Computed values

Within DFT-r2SCAN, Zr5N2 in C2/c, #15 is found to have a formation enthalpy of -1.17 eV per atom. Bi24NbSb7S48 in P1, #1 was studied in r²SCAN+rVV10, where its formation enthalpy equals -0.40 eV per atom. Zr3CdO in Cmcm was studied in DFT-r2SCAN, where its formation enthalpy equals -1.23 eV per atom. Within DFT-PBEsol, CsCl-type LaIn in Pm-3m, #221 is found to have a formation enthalpy of -0.53 eV per atom. Within r²SCAN+rVV10, K2GeAs2 in Ibam, #72 is found to have a formation enthalpy of -0.51 eV per atom. Within DFT-r2SCAN, Ba2Sr(AsO4)2 in R-3m, #166 is found to have a formation enthalpy of -2.51 eV per atom. Within rev-vdW-DF2, InSiTe3 in P-31m, #162 is found to have a formation enthalpy of -0.19 eV per atom. AgCd32Be7Te40 in I-4 was studied in r²SCAN+rVV10, where its formation enthalpy equals -0.47 eV per atom. Within optB86b-vdW, Mg2Al2Se3S2 in P-3m1, #164 is found to have a formation enthalpy of -1.19 eV per atom. Within DFT-r2SCAN, HfZr5C4 in C2/m, #12 is found to have a formation enthalpy of -0.83 eV per atom. Within DFT-HSE06, B1 strontia is found to have a formation enthalpy of -2.76 eV per atom. Experiment gives it a formation enthalpy of -592 kJ/mol (298 K). Within r²SCAN+rVV10, GdSbI6 in R3, #146 is found to have a formation enthalpy of -0.98 eV per atom. Within DFT-r2SCAN, Ba3Cu4As4 in Immm, #71 is found to have a formation enthalpy of -0.64 eV per atom. Within r²SCAN+D4, S8O (cyclooctasulfur monoxide) in Pca2_1, #29 is found to have a formation enthalpy of -0.13 eV per atom. pyrochlore praseodymium zirconate was studied in DFT-r2SCAN, where its formation enthalpy equals -3.73 eV per atom. Sr2Cu3 in Cmce, #64 (spin-unpolarized) was studied in DFT-r2SCAN, where its formation enthalpy equals 0.02 eV per atom.